Relaxed structures from a DFT study of Cl substituting for Si at the coincidence interface of C54 TiSi2(001) with N-terminated wurtzite AlN(000-1)

They can include metastable forms and reference structures, such as a clean host or a free molecule. Learned potentials proposed many of the starting structures, and made any amorphous part.

A periodic cell (Al36ClN36Si53Ti27), relaxed in r2SCAN with the first 30 atoms held:
153
Lattice="9.5153 0 0 4.7153 8.2648 0 1.3035 1.5472 25.1302" pbc="T T T"
N 5.257 5.02 20.749
N 11.582 5.033 20.733
N 3.676 2.253 20.753
N 8.428 5.037 20.828
N 9.986 7.765 20.846
N 6.824 7.767 20.883
N 6.841 2.275 20.965
N 10.032 2.282 20.958
N 13.161 7.754 20.977
Al 5.184 3.232 21.401
Al 11.701 3.245 21.384
Al 13.188 5.826 21.388
Al 6.824 5.908 21.403
Al 10.04 5.924 21.361
Al 8.422 8.72 21.412
Al 8.44 3.239 21.493
Al 11.546 8.679 21.51
Al 14.779 8.69 21.547
Si 3.765 4.089 23.588
Si 6.241 5.48 23.874
Si 10.752 5.456 23.879
Si 8.463 9.466 23.87
Ti 6.246 2.646 23.952
Ti 10.914 2.659 24.007
Si 8.569 3.918 23.984
Ti 8.534 6.824 24.014
Ti 13.298 6.858 23.999
Si 6.066 8.249 24.015
Si 11.073 8.272 23.987
Si 13.356 9.537 24.123
Ti 10.832 3.171 0.828
Si 1.387 0.439 0.939
Si 3.634 1.785 0.876
Ti 6.066 3.181 0.942
Si 3.725 4.566 0.931
Ti 8.415 7.302 0.927
Si 6.086 0.432 0.984
Si 8.437 1.777 0.992
Si 8.485 4.566 0.951
Si 6.005 5.918 0.974
Si 10.781 5.911 0.978
Ti 13.189 7.301 1.081
Si 3.744 0.452 3.043
Si 1.276 1.801 3.042
Si 10.858 4.527 3.043
Si 8.496 0.449 3.13
Si 6.039 1.787 3.08
Ti 3.699 3.16 3.059
Ti 8.441 3.184 3.098
Si 6.098 4.562 3.098
Si 3.66 5.869 3.122
Si 8.401 5.922 3.077
Ti 6.044 7.312 3.09
Ti 10.819 7.295 3.094
Ti 2.503 1.098 5.171
Ti 7.263 1.106 5.197
Si 4.912 2.512 5.202
Si 9.671 2.474 5.209
Si 2.456 3.841 5.172
Si 7.218 3.844 5.228
Ti 4.87 5.229 5.233
Ti 9.627 5.203 5.18
Si 7.272 6.614 5.209
Si 12.027 6.598 5.204
Si 4.828 7.959 5.237
Si 9.566 7.962 5.168
Ti 4.852 1.084 7.283
Si 7.271 2.447 7.339
Si 2.503 2.524 7.285
Si 9.63 3.848 7.346
Ti 12.055 5.207 7.346
Si 9.66 6.593 7.273
Si 12.045 7.946 7.279
Si 7.177 7.97 7.304
Ti 9.673 1.082 7.377
Si 4.812 3.814 7.357
Ti 7.228 5.246 7.38
Si 4.887 6.623 7.401
Si 10.902 8.704 9.225
Si 3.531 1.835 9.305
Si 10.82 5.879 9.348
Ti 8.455 7.288 9.4
Si 8.386 1.788 9.473
Ti 10.741 3.07 9.529
Ti 6.061 3.17 9.46
Si 8.501 4.581 9.476
Si 6.05 6.061 9.593
Ti 13.149 7.322 9.576
Si 6.102 8.573 9.582
Si 3.72 4.373 9.816
Ti 7.061 0.771 11.518
Ti 9.765 5.706 11.55
Cl 9.275 8.111 11.491
Si 9.632 0.788 11.588
Ti 8.491 3.173 11.631
Si 7.113 5.373 11.671
Si 12.584 5.916 11.695
Si 11.416 3.754 11.787
Si 5.858 3.124 11.86
N 6.783 5.933 13.415
N 3.628 5.96 13.449
N 5.271 8.706 13.381
N 2.138 3.233 13.503
N 5.278 3.22 13.537
N 9.965 5.973 13.647
N 11.589 8.693 13.553
N 8.506 3.176 13.685
Al 6.831 7.786 14.033
Al 13.176 7.813 14.031
N 8.398 8.729 14.038
Al 6.921 2.236 14.107
Al 3.692 2.279 14.111
Al 10.073 2.252 14.083
Al 8.422 5.018 14.093
Al 5.212 5.064 14.054
Al 11.539 5.078 14.118
Al 9.997 7.801 14.135
N 5.239 5.04 15.938
N 13.186 7.793 15.934
N 10.062 2.247 15.973
N 6.856 2.267 15.994
N 3.688 2.375 16.005
N 8.393 5.032 15.993
N 11.598 5.036 15.994
N 6.732 7.733 15.954
N 10.064 7.771 16.04
Al 8.392 8.706 16.278
Al 5.283 3.206 16.524
Al 8.449 3.183 16.509
Al 11.613 3.203 16.54
Al 6.818 5.954 16.526
Al 9.992 5.961 16.507
Al 13.181 5.973 16.512
Al 11.602 8.7 16.55
Al 5.235 8.686 16.559
N 8.393 8.692 18.321
N 5.292 3.191 18.408
N 8.447 3.178 18.435
N 11.591 3.188 18.415
N 9.996 5.945 18.395
N 6.837 5.951 18.407
N 13.186 5.972 18.395
N 11.606 8.708 18.466
N 14.741 8.705 18.465
Al 3.684 2.244 18.87
Al 5.258 5.03 18.903
Al 8.424 5.028 18.931
Al 11.587 5.036 18.878
Al 9.973 7.79 18.906
Al 6.86 2.275 19.002
Al 10.031 2.273 19.013
Al 6.842 7.789 18.955
Al 13.173 7.778 19.033

A periodic cell (Al36ClN36Si53Ti27), relaxed in r2SCAN with the first 30 atoms held:
153
Lattice="9.5153 0 0 4.7153 8.2648 0 1.3035 1.5472 25.1302" pbc="T T T"
N 5.257 5.02 20.749
N 11.582 5.033 20.733
N 3.676 2.253 20.753
N 8.428 5.037 20.828
N 9.986 7.765 20.846
N 6.824 7.767 20.883
N 6.841 2.275 20.965
N 10.032 2.282 20.958
N 13.161 7.754 20.977
Al 5.184 3.232 21.401
Al 11.701 3.245 21.384
Al 13.188 5.826 21.388
Al 6.824 5.908 21.403
Al 10.04 5.924 21.361
Al 8.422 8.72 21.412
Al 8.44 3.239 21.493
Al 11.546 8.679 21.51
Al 14.779 8.69 21.547
Si 3.765 4.089 23.588
Si 6.241 5.48 23.874
Si 10.752 5.456 23.879
Si 8.463 9.466 23.87
Ti 6.246 2.646 23.952
Ti 10.914 2.659 24.007
Si 8.569 3.918 23.984
Ti 8.534 6.824 24.014
Ti 13.298 6.858 23.999
Si 6.066 8.249 24.015
Si 11.073 8.272 23.987
Si 13.356 9.537 24.123
Ti 10.838 3.196 0.834
Si 1.394 0.466 0.943
Si 3.641 1.811 0.877
Ti 6.074 3.208 0.934
Si 3.734 4.593 0.93
Ti 8.423 7.329 0.928
Si 6.095 0.456 0.982
Si 8.443 1.807 0.99
Si 8.492 4.595 0.952
Si 6.014 5.947 0.97
Si 10.79 5.935 0.979
Ti 13.198 7.33 1.077
Si 3.736 0.487 3.053
Si 8.49 0.482 3.124
Si 1.28 1.83 3.055
Si 6.047 1.819 3.071
Ti 3.697 3.191 3.058
Ti 8.447 3.215 3.098
Si 6.104 4.591 3.082
Si 10.867 4.557 3.05
Si 3.649 5.904 3.109
Si 8.395 5.956 3.081
Ti 6.043 7.346 3.091
Ti 10.811 7.328 3.093
Ti 2.517 1.147 5.199
Ti 7.272 1.177 5.201
Si 4.928 2.539 5.181
Si 9.685 2.532 5.215
Si 2.473 3.866 5.193
Si 7.23 3.904 5.219
Ti 4.886 5.28 5.198
Ti 9.635 5.275 5.173
Si 7.28 6.685 5.221
Si 12.041 6.677 5.185
Si 4.833 8.031 5.223
Si 9.579 8.041 5.183
Ti 4.845 1.166 7.332
Si 2.572 2.552 7.349
Si 4.877 3.854 7.296
Si 9.625 3.935 7.326
Ti 12.045 5.286 7.289
Si 4.913 6.678 7.316
Si 9.569 6.695 7.266
Si 11.96 8.048 7.281
Ti 9.666 1.139 7.381
Si 7.264 2.535 7.355
Ti 7.22 5.301 7.376
Si 7.205 8.026 7.382
Si 10.709 5.948 9.226
Si 3.835 4.524 9.32
Si 10.796 8.777 9.333
Ti 13.157 7.359 9.408
Si 8.397 1.812 9.479
Ti 10.83 3.229 9.456
Ti 6.15 3.328 9.526
Si 8.511 4.597 9.472
Si 5.992 6.079 9.569
Ti 8.455 7.332 9.562
Si 6.056 8.601 9.597
Si 3.639 1.972 9.744
Ti 9.829 5.641 11.517
Cl 12.348 6.539 11.502
Ti 11.835 8.93 11.537
Ti 8.392 3.196 11.639
Si 7.266 5.595 11.579
Si 9.772 1 11.669
Si 9.036 8.756 11.672
Si 5.514 2.617 11.795
Si 11.025 3.247 11.863
N 6.806 5.921 13.373
N 5.268 8.696 13.412
N 8.449 8.688 13.421
N 5.231 3.138 13.503
N 2.069 3.162 13.552
N 10.017 5.922 13.572
N 11.638 8.66 13.626
N 8.394 3.176 13.695
Al 6.834 7.751 13.947
Al 3.66 2.24 14.071
Al 6.861 2.202 14.127
Al 9.963 2.243 14.132
Al 5.251 4.995 14.071
Al 8.426 5.012 14.064
N 3.68 5.904 14.065
Al 10.07 7.738 14.083
Al 13.196 7.739 14.127
Al 11.592 5.032 14.161
N 6.827 7.76 15.876
N 3.672 2.244 15.953
N 6.842 2.237 16.012
N 10.024 2.229 16
N 5.354 4.944 15.983
N 8.414 5.02 15.972
N 11.531 4.956 16.047
N 10.003 7.768 15.976
N 13.204 7.84 16.025
Al 3.692 5.922 16.288
Al 5.285 3.152 16.533
Al 8.425 3.174 16.518
Al 11.588 3.15 16.541
Al 6.855 5.933 16.514
Al 9.986 5.928 16.516
Al 8.406 8.664 16.497
Al 5.256 8.681 16.565
Al 11.601 8.685 16.551
N 13.194 5.946 18.319
N 5.276 3.158 18.414
N 8.439 3.171 18.443
N 11.599 3.155 18.417
N 9.995 5.947 18.4
N 6.85 5.957 18.4
N 8.402 8.672 18.387
N 11.592 8.689 18.467
N 14.767 8.69 18.47
Al 11.613 5.029 18.842
Al 3.681 2.245 18.903
Al 5.246 5.025 18.869
Al 8.426 5.023 18.937
Al 9.995 7.766 18.948
Al 6.854 2.258 19.006
Al 10.029 2.26 19.015
Al 13.178 7.737 18.982
Al 6.831 7.766 18.99

A periodic cell (Al36ClN36Si53Ti27), relaxed in r2SCAN with the first 30 atoms held:
153
Lattice="9.5153 0 0 4.7153 8.2648 0 1.3035 1.5472 25.1302" pbc="T T T"
N 5.257 5.02 20.749
N 11.582 5.033 20.733
N 3.676 2.253 20.753
N 8.428 5.037 20.828
N 9.986 7.765 20.846
N 6.824 7.767 20.883
N 6.841 2.275 20.965
N 10.032 2.282 20.958
N 13.161 7.754 20.977
Al 5.184 3.232 21.401
Al 11.701 3.245 21.384
Al 13.188 5.826 21.388
Al 6.824 5.908 21.403
Al 10.04 5.924 21.361
Al 8.422 8.72 21.412
Al 8.44 3.239 21.493
Al 11.546 8.679 21.51
Al 14.779 8.69 21.547
Si 3.765 4.089 23.588
Si 6.241 5.48 23.874
Si 10.752 5.456 23.879
Si 8.463 9.466 23.87
Ti 6.246 2.646 23.952
Ti 10.914 2.659 24.007
Si 8.569 3.918 23.984
Ti 8.534 6.824 24.014
Ti 13.298 6.858 23.999
Si 6.066 8.249 24.015
Si 11.073 8.272 23.987
Si 13.356 9.537 24.123
Ti 10.855 3.228 0.839
Si 1.409 0.496 0.944
Si 3.658 1.84 0.885
Ti 6.092 3.24 0.946
Si 3.75 4.626 0.936
Ti 8.441 7.364 0.933
Si 6.115 0.492 0.987
Si 8.46 1.837 0.994
Si 8.51 4.629 0.954
Si 6.029 5.978 0.977
Si 10.805 5.971 0.987
Ti 13.215 7.361 1.085
Si 3.767 0.527 3.062
Si 8.516 0.52 3.132
Si 1.308 1.869 3.06
Si 6.058 1.861 3.091
Ti 3.72 3.231 3.066
Ti 8.466 3.255 3.102
Si 6.123 4.638 3.1
Si 10.887 4.598 3.061
Si 3.68 5.942 3.134
Si 8.418 5.996 3.091
Ti 6.069 7.386 3.098
Ti 10.838 7.369 3.107
Ti 2.556 1.215 5.209
Ti 7.307 1.238 5.209
Si 4.959 2.636 5.213
Si 9.722 2.598 5.212
Si 2.506 3.941 5.209
Si 7.264 3.966 5.234
Ti 4.92 5.339 5.245
Ti 9.67 5.343 5.191
Si 7.321 6.747 5.227
Si 12.071 6.727 5.212
Si 4.872 8.088 5.232
Si 9.616 8.092 5.21
Ti 4.862 1.251 7.328
Si 2.6 2.636 7.334
Si 9.649 3.99 7.316
Si 9.662 6.74 7.331
Si 12.031 8.112 7.283
Ti 9.701 1.209 7.376
Si 7.305 2.603 7.37
Si 4.872 3.943 7.414
Ti 7.282 5.368 7.38
Ti 12.088 5.36 7.352
Si 4.961 6.762 7.351
Si 7.246 8.101 7.396
Si 6.104 0.61 9.276
Ti 10.836 3.305 9.412
Si 10.883 6.108 9.366
Ti 13.252 7.473 9.427
Si 8.43 1.849 9.467
Si 8.577 4.701 9.457
Si 6.065 6.154 9.541
Ti 6.212 3.412 9.576
Ti 8.488 7.396 9.57
Si 6.091 8.76 9.639
Si 3.682 1.98 9.656
Si 3.775 4.756 9.666
Ti 11.716 8.706 11.492
Ti 8.409 3.187 11.567
Si 7.29 5.545 11.556
Ti 9.866 5.739 11.572
Si 12.565 6.129 11.619
Si 14.234 8.91 11.61
Cl 10.797 3.501 11.722
Si 9.033 8.691 11.706
Si 5.493 2.551 11.766
N 6.793 5.884 13.345
N 3.618 5.871 13.371
N 5.242 8.654 13.368
N 8.437 8.658 13.439
N 5.233 3.084 13.475
N 8.417 3.116 13.627
N 9.985 5.883 13.621
N 11.614 8.613 13.631
Al 5.215 4.954 13.936
Al 6.824 7.729 13.927
Al 13.181 7.715 14.048
Al 6.882 2.165 14.105
Al 8.405 4.947 14.059
Al 10.044 7.703 14.093
Al 3.668 2.198 14.161
Al 10.004 2.213 14.156
N 2.1 3.12 14.182
Al 11.569 4.966 14.153
N 5.239 4.973 15.865
N 6.818 7.739 15.86
N 13.201 7.72 15.942
N 3.773 2.158 16.043
N 6.845 2.218 15.992
N 9.934 2.152 16.045
N 8.392 4.978 15.967
N 11.602 5.076 16.043
N 9.992 7.741 15.983
Al 2.089 3.129 16.285
Al 5.289 3.138 16.519
Al 8.412 3.134 16.541
Al 3.679 5.92 16.517
Al 6.819 5.912 16.466
Al 9.984 5.918 16.503
Al 8.412 8.624 16.526
Al 11.594 8.649 16.513
Al 5.235 8.633 16.553
N 11.595 3.151 18.321
N 5.289 3.169 18.406
N 6.83 5.934 18.365
N 9.985 5.926 18.393
N 13.2 5.939 18.4
N 8.394 8.641 18.412
N 11.598 8.67 18.444
N 8.428 3.161 18.457
N 14.752 8.656 18.463
Al 11.589 4.985 18.835
Al 3.662 2.246 18.859
Al 5.261 5.005 18.9
Al 8.416 5.01 18.928
Al 9.992 7.748 18.945
Al 6.852 2.247 19.002
Al 10.046 2.256 18.963
Al 6.822 7.747 18.986
Al 13.174 7.745 19.023

A periodic cell (Al36ClN36Si53Ti27), relaxed in r2SCAN with the first 30 atoms held:
153
Lattice="9.5153 0 0 4.7153 8.2648 0 1.3035 1.5472 25.1302" pbc="T T T"
N 5.257 5.02 20.749
N 11.582 5.033 20.733
N 3.676 2.253 20.753
N 8.428 5.037 20.828
N 9.986 7.765 20.846
N 6.824 7.767 20.883
N 6.841 2.275 20.965
N 10.032 2.282 20.958
N 13.161 7.754 20.977
Al 5.184 3.232 21.401
Al 11.701 3.245 21.384
Al 13.188 5.826 21.388
Al 6.824 5.908 21.403
Al 10.04 5.924 21.361
Al 8.422 8.72 21.412
Al 8.44 3.239 21.493
Al 11.546 8.679 21.51
Al 14.779 8.69 21.547
Si 3.765 4.089 23.588
Si 6.241 5.48 23.874
Si 10.752 5.456 23.879
Si 8.463 9.466 23.87
Ti 6.246 2.646 23.952
Ti 10.914 2.659 24.007
Si 8.569 3.918 23.984
Ti 8.534 6.824 24.014
Ti 13.298 6.858 23.999
Si 6.066 8.249 24.015
Si 11.073 8.272 23.987
Si 13.356 9.537 24.123
Ti 10.871 3.272 0.831
Si 1.428 0.541 0.934
Si 3.674 1.883 0.877
Ti 6.112 3.283 0.937
Si 3.767 4.67 0.932
Si 8.528 4.674 0.945
Ti 8.459 7.407 0.923
Si 6.13 0.532 0.981
Si 8.48 1.879 0.984
Si 6.048 6.023 0.969
Si 10.821 6.015 0.984
Ti 13.235 7.404 1.077
Si 3.786 0.576 3.046
Si 1.313 1.926 3.037
Si 8.534 0.575 3.115
Si 6.075 1.912 3.077
Ti 3.729 3.285 3.057
Ti 8.476 3.308 3.082
Si 6.13 4.693 3.081
Si 10.897 4.656 3.057
Si 3.688 5.998 3.127
Si 8.442 6.044 3.075
Ti 6.084 7.438 3.082
Ti 10.852 7.422 3.102
Ti 2.584 1.309 5.167
Ti 7.331 1.314 5.185
Si 4.981 2.711 5.191
Si 9.742 2.7 5.18
Si 2.53 4.032 5.205
Si 7.305 4.071 5.203
Ti 4.945 5.419 5.228
Ti 9.695 5.442 5.197
Si 7.349 6.817 5.191
Si 12.101 6.804 5.207
Si 4.906 8.161 5.201
Si 9.641 8.175 5.208
Ti 9.729 1.313 7.284
Ti 4.906 1.35 7.32
Si 2.616 2.726 7.314
Si 7.233 2.751 7.263
Si 9.683 4.084 7.316
Si 4.982 6.857 7.323
Si 7.324 8.178 7.302
Si 12.036 8.206 7.272
Si 4.878 4.017 7.386
Ti 7.299 5.476 7.364
Ti 12.105 5.45 7.357
Si 9.696 6.845 7.355
Si 8.486 2.19 9.206
Si 1.596 0.672 9.299
Si 6.16 0.724 9.302
Ti 10.849 3.395 9.437
Ti 13.271 7.577 9.401
Si 8.623 4.848 9.458
Si 10.938 6.27 9.459
Ti 6.219 3.492 9.565
Si 3.872 4.824 9.557
Si 6.076 6.274 9.556
Ti 8.521 7.506 9.572
Si 3.599 2.227 10.09
Cl 13.718 8.882 11.417
Ti 8.435 3.254 11.476
Ti 11.392 8.113 11.496
Si 7.245 5.549 11.563
Ti 9.866 5.669 11.635
Si 5.451 2.457 11.737
Si 12.547 5.733 11.728
Si 11.56 3.539 11.794
Si 8.918 8.601 11.781
N 6.791 5.83 13.371
N 5.262 3.004 13.469
N 8.423 3.035 13.533
N 2.087 3.088 13.533
N 3.659 5.823 13.469
N 8.387 8.598 13.505
N 11.582 8.516 13.602
N 9.948 5.814 13.673
Al 5.241 4.896 13.969
N 5.247 8.595 13.977
Al 6.896 2.071 14.087
Al 9.994 2.14 14.123
Al 3.655 2.15 14.087
Al 8.371 4.864 14.054
Al 11.56 4.95 14.125
Al 6.791 7.662 14.053
Al 10.007 7.652 14.115
Al 13.187 7.678 14.114
N 5.249 4.924 15.889
N 3.667 2.179 15.964
N 6.851 2.164 15.976
N 10.016 2.249 16.016
N 8.38 4.911 15.963
N 11.599 4.936 15.994
N 6.891 7.638 15.968
N 9.982 7.703 16
N 13.119 7.651 16.019
Al 5.244 8.606 16.337
Al 2.076 3.109 16.537
Al 5.275 3.097 16.493
Al 8.422 3.102 16.549
Al 6.833 5.85 16.512
Al 3.669 5.859 16.518
Al 9.971 5.859 16.479
Al 8.403 8.596 16.533
Al 11.578 8.6 16.548
N 5.279 3.131 18.383
N 11.601 3.133 18.412
N 3.675 5.894 18.399
N 6.834 5.893 18.397
N 9.99 5.896 18.375
N 8.403 8.643 18.413
N 14.75 8.65 18.391
N 8.427 3.129 18.459
N 11.586 8.653 18.463
Al 3.681 2.218 18.901
Al 5.257 4.974 18.903
Al 8.419 4.982 18.938
Al 11.587 4.985 18.876
Al 9.989 7.728 18.947
Al 6.847 2.222 19.009
Al 10.027 2.205 18.984
Al 6.806 7.738 18.956
Al 13.189 7.733 18.983

A periodic cell (Al36ClN36Si53Ti27), relaxed in r2SCAN with the first 30 atoms held:
153
Lattice="9.5153 0 0 4.7153 8.2648 0 1.3035 1.5472 25.1302" pbc="T T T"
N 5.257 5.02 20.749
N 11.582 5.033 20.733
N 3.676 2.253 20.753
N 8.428 5.037 20.828
N 9.986 7.765 20.846
N 6.824 7.767 20.883
N 6.841 2.275 20.965
N 10.032 2.282 20.958
N 13.161 7.754 20.977
Al 5.184 3.232 21.401
Al 11.701 3.245 21.384
Al 13.188 5.826 21.388
Al 6.824 5.908 21.403
Al 10.04 5.924 21.361
Al 8.422 8.72 21.412
Al 8.44 3.239 21.493
Al 11.546 8.679 21.51
Al 14.779 8.69 21.547
Si 3.765 4.089 23.588
Si 6.241 5.48 23.874
Si 10.752 5.456 23.879
Si 8.463 9.466 23.87
Ti 6.246 2.646 23.952
Ti 10.914 2.659 24.007
Si 8.569 3.918 23.984
Ti 8.534 6.824 24.014
Ti 13.298 6.858 23.999
Si 6.066 8.249 24.015
Si 11.073 8.272 23.987
Si 13.356 9.537 24.123
Ti 10.793 3.097 0.832
Si 1.353 0.36 0.941
Si 3.599 1.703 0.876
Ti 6.025 3.093 0.94
Si 3.687 4.489 0.929
Si 8.442 4.489 0.947
Ti 8.373 7.223 0.927
Si 6.053 0.345 0.988
Si 8.398 1.691 0.986
Si 5.964 5.834 0.966
Si 10.744 5.833 0.975
Ti 13.149 7.218 1.076
Si 1.243 1.694 3.042
Si 10.823 4.43 3.047
Si 3.699 0.352 3.06
Si 8.443 0.355 3.124
Si 6.002 1.681 3.085
Ti 3.66 3.059 3.055
Ti 8.405 3.085 3.084
Si 6.058 4.46 3.079
Si 3.599 5.773 3.113
Si 8.349 5.824 3.069
Ti 5.997 7.216 3.083
Ti 10.77 7.196 3.102
Ti 7.196 0.929 5.219
Ti 2.436 0.951 5.202
Si 4.845 2.336 5.209
Si 9.589 2.297 5.192
Si 2.397 3.661 5.179
Si 7.154 3.669 5.192
Ti 4.795 5.062 5.199
Ti 9.559 5.06 5.165
Si 7.191 6.478 5.19
Si 11.959 6.459 5.225
Si 4.748 7.818 5.21
Si 9.498 7.828 5.187
Ti 4.782 0.914 7.348
Si 7.205 2.29 7.324
Si 4.759 3.636 7.312
Si 9.648 3.623 7.25
Ti 11.978 5.014 7.323
Ti 7.149 5.065 7.28
Si 9.566 6.429 7.265
Si 4.758 6.467 7.328
Si 7.098 7.784 7.316
Ti 9.583 0.899 7.365
Si 2.488 2.349 7.378
Si 11.905 7.788 7.375
Si 8.388 4.174 9.194
Si 10.712 5.639 9.308
Si 5.777 5.693 9.316
Ti 6.029 2.982 9.425
Ti 8.332 7.066 9.403
Si 3.493 1.53 9.538
Si 8.266 1.526 9.457
Si 10.651 8.372 9.464
Ti 10.66 2.885 9.562
Ti 13.061 7.132 9.602
Si 6.001 8.358 9.568
Si 3.784 4.1 10.138
Cl 7.907 5.754 11.425
Ti 8.431 3.115 11.466
Ti 10.23 6.539 11.514
Ti 7.027 0.72 11.617
Si 9.646 0.828 11.573
Si 9.051 8.911 11.741
Si 5.349 2.804 11.801
Si 11.427 3.864 11.758
Si 12.724 5.967 11.783
N 5.293 8.806 13.382
N 5.277 3.282 13.532
N 8.472 3.335 13.528
N 11.612 3.352 13.497
N 3.7 6.029 13.518
N 8.416 8.83 13.483
N 10.034 6.115 13.624
N 11.67 8.82 13.646
Al 10.021 2.376 14.034
N 6.843 6.045 14.003
Al 3.659 2.383 14.069
Al 6.936 2.393 14.112
Al 5.29 5.123 14.109
Al 8.457 5.159 14.113
Al 11.573 5.185 14.134
Al 6.848 7.87 14.051
Al 10.047 7.916 14.107
Al 13.244 7.888 14.074
N 10.038 2.333 15.935
N 3.683 2.352 15.951
N 6.879 2.361 15.994
N 5.195 5.049 16.004
N 8.497 5.063 16.024
N 11.616 5.107 16.004
N 10.013 7.893 16.002
N 13.221 7.852 15.966
N 6.831 7.955 15.97
Al 6.849 6.032 16.295
Al 5.276 3.247 16.529
Al 8.469 3.26 16.546
Al 11.606 3.255 16.511
Al 10.016 6.036 16.515
Al 13.199 6.022 16.541
Al 8.412 8.783 16.529
Al 11.619 8.781 16.525
Al 14.778 8.788 16.562
N 6.849 6.002 18.321
N 5.288 3.209 18.41
N 11.602 3.22 18.393
N 10.018 6.006 18.399
N 13.19 6.013 18.417
N 8.417 8.735 18.411
N 11.612 8.747 18.449
N 8.454 3.214 18.456
N 14.752 8.752 18.467
Al 3.688 2.299 18.905
Al 5.285 5.073 18.87
Al 8.418 5.084 18.902
Al 11.598 5.072 18.878
Al 10.006 7.821 18.947
Al 6.864 2.307 19.006
Al 10.037 2.309 19.023
Al 6.834 7.796 18.954
Al 13.182 7.815 19.029

A periodic cell (Al36ClN36Si53Ti27), relaxed in r2SCAN with the first 30 atoms held:
153
Lattice="9.5153 0 0 4.7153 8.2648 0 1.3035 1.5472 25.1302" pbc="T T T"
N 5.257 5.02 20.749
N 11.582 5.033 20.733
N 3.676 2.253 20.753
N 8.428 5.037 20.828
N 9.986 7.765 20.846
N 6.824 7.767 20.883
N 6.841 2.275 20.965
N 10.032 2.282 20.958
N 13.161 7.754 20.977
Al 5.184 3.232 21.401
Al 11.701 3.245 21.384
Al 13.188 5.826 21.388
Al 6.824 5.908 21.403
Al 10.04 5.924 21.361
Al 8.422 8.72 21.412
Al 8.44 3.239 21.493
Al 11.546 8.679 21.51
Al 14.779 8.69 21.547
Si 3.765 4.089 23.588
Si 6.241 5.48 23.874
Si 10.752 5.456 23.879
Si 8.463 9.466 23.87
Ti 6.246 2.646 23.952
Ti 10.914 2.659 24.007
Si 8.569 3.918 23.984
Ti 8.534 6.824 24.014
Ti 13.298 6.858 23.999
Si 6.066 8.249 24.015
Si 11.073 8.272 23.987
Si 13.356 9.537 24.123
Ti 10.811 3.139 0.84
Si 1.369 0.406 0.948
Si 3.616 1.75 0.881
Ti 6.044 3.144 0.947
Si 3.705 4.535 0.937
Ti 8.395 7.268 0.935
Si 6.07 0.394 0.99
Si 8.416 1.74 0.994
Si 8.464 4.533 0.956
Si 5.986 5.882 0.974
Si 10.76 5.875 0.982
Ti 13.169 7.264 1.085
Si 3.707 0.41 3.067
Si 8.465 0.405 3.14
Si 6.009 1.743 3.09
Si 1.249 1.752 3.061
Ti 3.667 3.115 3.065
Ti 8.413 3.14 3.102
Si 6.062 4.519 3.101
Si 10.84 4.484 3.062
Si 3.618 5.826 3.128
Si 8.367 5.88 3.085
Ti 6.01 7.269 3.097
Ti 10.784 7.252 3.107
Ti 2.459 1.034 5.217
Ti 7.217 1.031 5.214
Si 4.867 2.432 5.215
Si 9.628 2.406 5.223
Si 2.416 3.739 5.206
Si 7.17 3.773 5.223
Ti 9.581 5.137 5.187
Ti 4.822 5.158 5.239
Si 11.982 6.544 5.23
Si 7.223 6.553 5.217
Si 4.773 7.892 5.243
Si 9.527 7.908 5.193
Ti 4.795 1.009 7.343
Si 7.237 2.387 7.327
Si 4.766 3.728 7.341
Ti 12.023 5.116 7.339
Si 9.568 6.523 7.272
Si 7.115 7.881 7.338
Si 11.938 7.898 7.346
Ti 9.599 1.01 7.384
Si 2.494 2.425 7.406
Si 9.577 3.773 7.36
Ti 7.177 5.169 7.371
Si 4.833 6.545 7.413
Si 10.773 5.769 9.281
Ti 6.043 3.067 9.41
Ti 8.335 7.163 9.419
Si 10.693 8.522 9.369
Si 8.302 1.672 9.46
Si 8.444 4.528 9.46
Si 3.597 1.615 9.646
Ti 10.664 2.976 9.579
Si 5.986 5.868 9.633
Ti 13.1 7.245 9.582
Si 6.017 8.486 9.555
Si 3.678 4.386 9.689
Ti 9.89 5.951 11.507
Si 9.598 0.832 11.562
Ti 8.468 3.191 11.555
Si 7.37 5.754 11.605
Si 9.01 8.491 11.603
Ti 11.723 8.904 11.565
Cl 6.077 2.872 11.713
Si 12.595 5.957 11.72
Si 11.41 3.8 11.765
N 6.83 5.994 13.363
N 5.283 8.759 13.356
N 8.454 8.775 13.356
N 2.139 3.271 13.481
N 3.667 5.988 13.455
N 8.481 3.217 13.616
N 11.65 8.764 13.602
N 10.005 6.012 13.658
Al 6.858 7.837 13.928
Al 13.218 7.841 14.044
Al 3.713 2.32 14.088
Al 10.054 2.311 14.054
Al 5.264 5.079 14.083
Al 8.448 5.051 14.051
Al 11.582 5.106 14.119
Al 10.062 7.841 14.052
Al 6.909 2.312 14.204
N 5.29 3.244 14.162
N 10.052 2.286 15.947
N 6.842 7.821 15.854
N 13.209 7.822 15.94
N 3.597 2.243 15.987
N 8.407 5.057 15.965
N 11.623 5.058 15.995
N 5.264 5.187 15.987
N 10.01 7.847 15.964
N 6.944 2.262 16.08
Al 5.273 3.232 16.261
Al 8.471 3.216 16.539
Al 11.605 3.202 16.528
Al 6.853 6.013 16.508
Al 9.998 5.995 16.462
Al 13.202 6.016 16.531
Al 5.268 8.727 16.52
Al 8.403 8.715 16.51
Al 11.617 8.725 16.543
N 5.277 3.208 18.314
N 11.596 3.203 18.407
N 6.857 5.988 18.397
N 10.005 5.975 18.365
N 13.184 5.994 18.41
N 8.406 8.694 18.4
N 14.762 8.719 18.44
N 8.466 3.207 18.455
N 11.604 8.706 18.462
Al 3.705 2.289 18.866
Al 6.841 2.302 18.939
Al 5.266 5.027 18.863
Al 8.435 5.054 18.929
Al 11.593 5.052 18.869
Al 9.999 7.79 18.941
Al 10.039 2.288 19.014
Al 6.834 7.794 18.987
Al 13.181 7.792 19.027
